DFT results

compound & symmetry & case & functional & DOS near EF (about ±0.2 eV) [states/eV per atom] \\
\hline
CaPdGa2Ge & I4mm & (100) surface, 6.2 Å film & r2SCAN & 0.467 \\